First-principles data

[Ba(C6H5O7)(H2O)5]- in aqueous media, distorted dodecahedral, singlet, ligand bound by 1 alcohol OH and 2 carboxyl O, protonated at coordinated alcohol O; ligand, in any protonation state: citrate / B3LYP-D4/C-PCM with no outer waters / shortest bond length from Ba to the ligand's carboxyl O 2.747 Å / longest bond length from Ba to the ligand's carboxyl O 2.799 Å / bond length from Ba to the ligand's alcohol OH 2.760 Å / shortest bond length from Ba to water 2.800 Å / longest bond length from Ba to water 2.850 Å